Compound & Case & Theory & Remark & Gibbs energy barrier at 25 °C (largest rise from the reactants or any minimum reached first) [kJ/mol] & Log10 of the Eyring rate per bond in s⁻¹ (25 °C, 1 mol/L of etchant) & Log10 of the second-order Eyring rate constant per bond in L mol⁻¹ s⁻¹ (25 °C, dilute limit) \\
\hline
HF-assisted hydrolysis of the Si–O bond in Si(OSiH₃)₂(CH₃)-OSiH₃ (a low-k organosilicate cluster model) in aqueous solution & with 3 extra water molecules treated explicitly, 1 mol L⁻¹ etchant, direct pathway involving no adduct & ωB97M-V/SMD//B3LYP-D4 & this method missed its lab check & 105.0 & -5.6 & -5.6 \\